Computed values

Compound & System & Functional & Bader charge of the reacting Co atom at the transition state [e] & Bader charge of the reacting Mo atom at the transition state [e] & Bader charge of the reacting H atom at the transition state [e] \\
\hline
clean (0001) facet of Co & reaction MoCp2H2 → MoH(C5H5)2* + H* (MoCp2H2 = bis(cyclopentadienyl)dihydridomolybdenum), 0.84 nm² periodic slab model & r²SCAN+rVV10 & -0.05 & 1.19 & -0.32 \\